First-principles data

Q: What does DFT (LDA) give for a nanosheet of monoclinic Hf3S3Se2Te (#8) (2-layer stack) (remark: doubtful)?
A: The conduction band minimum below the vacuum level is 5.24 eV.